First-principles data

[r2SCAN+rVV10 with HSE06 band edges] Ni2Si(101) contact on RbLaSe2(0001) (remark: this method failed a lab check: a barrier's change between two metals on one substrate): electron barrier = 2.71 eV, hole barrier = 0.16 eV
[HSE06 + spin-orbit coupling] InP/Ga0.25In0.75As heterojunction (substrate: InP(001)): electron barrier from the first layer into the second = -0.428 eV, hole barrier from the first layer into the second = -0.508 eV, calculated first layer's gap = 1.384 eV, calculated second layer's gap = 0.448 eV
[r2SCAN] a-ZrO2 with a crystalline TiN metal gate, interfacial oxygen 4.5 nm⁻² (remark: a learned potential made the glass): work function of the parted electrode = 6.409 eV
[r2SCAN+rVV10] PrSF(001) on top of CdTe(100): work of separation = 0.39 J/m², shortest distance across = 2.60 Å, interface dipole = -0.10 eV